First-principles data

* Ge$_{34}$Te$_{24}$Se$_{42}$ glass (at.%): r²SCAN+rVV10 (remark: a learned potential made the glass) harmonic heat capacity (500 K) 0.277 J/(g K), harmonic heat capacity (600 K) 0.278 J/(g K)
* amorphous Ge38As21Se41: r²SCAN+rVV10 (remark: a learned potential made the glass) harmonic heat capacity (500 K) 0.323 J/(g K), harmonic heat capacity (600 K) 0.325 J/(g K)
* Si$_{0.95}$Sr$_{0.05}$O$_{0.093}$N$_{1.238}$ glass: r²SCAN+rVV10 (remark: a learned potential made the glass) harmonic heat capacity (100 K) 0.165 J/(g K), harmonic heat capacity (150 K) 0.306 J/(g K), harmonic heat capacity (200 K) 0.438 J/(g K), harmonic heat capacity (250 K) 0.555 J/(g K), harmonic heat capacity (300 K) 0.655 J/(g K), harmonic heat capacity (400 K) 0.804 J/(g K)
* amorphous Sn79In21 oxide: r²SCAN+rVV10 (remark: a learned potential made the glass) harmonic heat capacity (500 K) 0.436 J/(g K), harmonic heat capacity (600 K) 0.450 J/(g K)
* (SiO$_{2}$)$_{0.857}$(Na$_{2}$O)$_{0.143}$ glass: r²SCAN+rVV10 (remark: a learned potential made the glass) harmonic heat capacity (500 K) 0.996 J/(g K), harmonic heat capacity (600 K) 1.06 J/(g K)
* (HfO$_{2}$)$_{0.644}$(Al$_{2}$O$_{3}$)$_{0.13}$(MgO)$_{0.226}$ glass: r²SCAN+rVV10 (remark: a learned potential made the glass) harmonic heat capacity (100 K) 0.133 J/(g K), harmonic heat capacity (150 K) 0.207 J/(g K), harmonic heat capacity (200 K) 0.268 J/(g K), harmonic heat capacity (250 K) 0.314 J/(g K), harmonic heat capacity (300 K) 0.349 J/(g K), harmonic heat capacity (400 K) 0.394 J/(g K)
* amorphous Nb39Hf33Zr28 oxide: r²SCAN+rVV10 (remark: a learned potential made the glass) harmonic heat capacity (100 K) 0.154 J/(g K), harmonic heat capacity (150 K) 0.235 J/(g K), harmonic heat capacity (200 K) 0.299 J/(g K), harmonic heat capacity (250 K) 0.347 J/(g K), harmonic heat capacity (300 K) 0.382 J/(g K), harmonic heat capacity (400 K) 0.427 J/(g K)
* amorphous Si69P16B15 oxide: r²SCAN+rVV10 (remark: a learned potential made the glass; the cells have voids) harmonic heat capacity (500 K) 0.990 J/(g K), harmonic heat capacity (600 K) 1.06 J/(g K)
* Ge$_{48}$Se$_{32}$S$_{20}$ glass (at.%): r²SCAN+rVV10 (remark: a learned potential made the glass) harmonic heat capacity (100 K) 0.243 J/(g K), harmonic heat capacity (150 K) 0.298 J/(g K), harmonic heat capacity (200 K) 0.326 J/(g K), harmonic heat capacity (250 K) 0.342 J/(g K), harmonic heat capacity (300 K) 0.351 J/(g K), harmonic heat capacity (400 K) 0.361 J/(g K)
* (Ga$_{2}$O$_{3}$)$_{0.333}$(HfO$_{2}$)$_{0.667}$ glass: r²SCAN+rVV10 (remark: a learned potential made the glass) harmonic heat capacity (100 K) 0.143 J/(g K), harmonic heat capacity (150 K) 0.212 J/(g K), harmonic heat capacity (200 K) 0.267 J/(g K), harmonic heat capacity (250 K) 0.308 J/(g K), harmonic heat capacity (300 K) 0.339 J/(g K), harmonic heat capacity (400 K) 0.378 J/(g K)
* Si$_{0.56}$Zr$_{0.24}$Al$_{0.2}$O$_{0.76}$N$_{0.76}$ glass: r²SCAN+rVV10 (remark: a learned potential made the glass) harmonic heat capacity (100 K) 0.186 J/(g K), harmonic heat capacity (150 K) 0.314 J/(g K), harmonic heat capacity (200 K) 0.425 J/(g K), harmonic heat capacity (250 K) 0.518 J/(g K), harmonic heat capacity (300 K) 0.594 J/(g K), harmonic heat capacity (400 K) 0.703 J/(g K)
* amorphous Ni56Y36Si8: r2SCAN (remark: a learned potential made the glass) harmonic heat capacity (100 K) 0.249 J/(g K), harmonic heat capacity (150 K) 0.304 J/(g K), harmonic heat capacity (200 K) 0.330 J/(g K), harmonic heat capacity (250 K) 0.344 J/(g K), harmonic heat capacity (300 K) 0.352 J/(g K), harmonic heat capacity (400 K) 0.360 J/(g K)